DFT results

We ran DFT-LDA on RhSn2 (Cmce) (+2% biaxial strain in the (010) plane, other dimensions held) and found that its mean density of states in a window of roughly ±0.4 eV centred on E$_{F}$ is 0.407 states/eV per atom.